DFT results

Calculations on AuCu₆Ni (space group No. 123) with DFT (r2SCAN) yield an interband ε_2 averaged over 800–2500 nm of 54. Calculations on GaGe₂SrZn (space group No. 119) with DFT (r2SCAN) yield an interband ε_2 averaged over 800–2500 nm of 24. With DFT (r2SCAN), we obtain for Al₅CuZr₂ (space group No. 55) an interband ε_2 averaged over 800–2500 nm of 20. Calculations on CoGe₂LaRu (space group No. 119) with DFT (r2SCAN) yield an interband ε_2 averaged over 800–2500 nm of 22. Calculations on HfPdSi (space group No. 189) with DFT (r2SCAN) yield an interband ε_2 averaged over 800–2500 nm of 32. With r2SCAN+rVV10, we obtain for PSc₅Te₅ (space group No. 12) an interband ε_2 averaged over 800–2500 nm of 5.6. Calculations on GaPt₃Ti (space group No. 15) with DFT (r2SCAN) yield an interband ε_2 averaged over 800–2500 nm of 34. Calculations on BaSi₂SrZn₂ (space group No. 164) with DFT (r2SCAN) yield an interband ε_2 averaged over 800–2500 nm of 11. Calculations on Cr₄ScZr (space group No. 119) with DFT (r2SCAN) yield an interband ε_2 averaged over 800–2500 nm of 34. Calculations on GaPtRhZr (space group No. 119) with DFT (r2SCAN) yield an interband ε_2 averaged over 800–2500 nm of 29. With DFT (r2SCAN), we obtain for CuLi₂Sn (space group No. 216) an interband ε_2 averaged over 800–2500 nm of 7.3. Calculations on IrPtSi₂Zn₄ (space group No. 187) with DFT (r2SCAN) yield an interband ε_2 averaged over 800–2500 nm of 11. With DFT (r2SCAN), we obtain for YRhAu2 (space group I4/mmm) an interband ε_2 averaged over 800–2500 nm of 25. With DFT (r2SCAN), we obtain for La₅OSn₃ (space group No. 193) an interband ε_2 averaged over 800–2500 nm of 21. Calculations on Mg2Pd5Bi (space group I4/mmm) with DFT (r2SCAN) yield an interband ε_2 averaged over 800–2500 nm of 41. With DFT (r2SCAN), we obtain for HfMoNb (space group No. 74) an interband ε_2 averaged over 800–2500 nm of 47. Calculations on CeIr₂Si (space group No. 141) with DFT (r2SCAN) yield an interband ε_2 averaged over 800–2500 nm of 31. With DFT (r2SCAN), we obtain for HoRuSi (space group No. 62) an interband ε_2 averaged over 800–2500 nm of 27. Calculations on Al₅Nb₂Zr (space group No. 139) with DFT (r2SCAN) yield an interband ε_2 averaged over 800–2500 nm of 34. With DFT (r2SCAN), we obtain for Ga₂Yb (space group No. 191) an interband ε_2 averaged over 800–2500 nm of 33. With DFT (r2SCAN), we obtain for HfNbGaC (space group P-3m1) an interband ε_2 averaged over 800–2500 nm of 33. Calculations on Hf2Pd3Cu4 (space group C2/m) with DFT (r2SCAN) yield an interband ε_2 averaged over 800–2500 nm of 27. With DFT (r2SCAN), we obtain for CuInPd₂ (space group No. 123) an interband ε_2 averaged over 800–2500 nm of 50. Calculations on Sb₃Se₂Te₂ (space group No. 12) with r2SCAN+rVV10 yield an interband ε_2 averaged over 800–2500 nm of 18. With DFT (r2SCAN), we obtain for Sc2Pt4GaGe (space group Amm2) an interband ε_2 averaged over 800–2500 nm of 19. Calculations on NbGa2 (space group Pnma) with DFT (r2SCAN) yield an interband ε_2 averaged over 800–2500 nm of 30. Calculations on Ga₂HfPt (space group No. 63) with DFT (r2SCAN) yield an interband ε_2 averaged over 800–2500 nm of 22. With DFT (r2SCAN), we obtain for C₄PdZr₆ (space group No. 63) an interband ε_2 averaged over 800–2500 nm of 35. Calculations on AuNbPtTa (space group No. 99) with DFT (r2SCAN) yield an interband ε_2 averaged over 800–2500 nm of 32. Calculations on Ge₂Mn₂Zr (space group No. 139) with DFT (r2SCAN) yield an interband ε_2 averaged over 800–2500 nm of 30. With DFT (r2SCAN), we obtain for DyOs2Si2 (space group I4/mmm) an interband ε_2 averaged over 800–2500 nm of 25. Calculations on Y2Se (space group Cmcm) with r2SCAN+rVV10 yield an interband ε_2 averaged over 800–2500 nm of 14.